According to PET-OMat-S (machine-learned potential), MnMoF₆ in R-3 has a stiffness matrix element C44 of 14.43 GPa, a VRH Poisson's ratio of 0.157, a speed of sound (longitudinal, polycrystalline) of 2.984 km s⁻¹, a vt (polycrystal) of 1.903 km s⁻¹ and a Debye temperature from elastic constants of 246.2 K.
At the WC level, V₃Rh in Pm-3n (remark: doubtful: the average over energy may be far from the value at the Fermi level itself, and can even change the other way) shows a density of electronic states g(E) within roughly 0.2 eV on either side of the Fermi level of 0.788 states/eV per atom.
According to rev-vdW-DF2, ZrS in P4/nmm has a theoretical bandgap of 0.0 eV. In experiments on ZrS (NaCl type, Fm-3m), the band gap is 0 eV (a metal, no gap).
According to DFT-PBEsol, Hf₄PtPd in P4/mmm has a volume of 19 Å³/atom.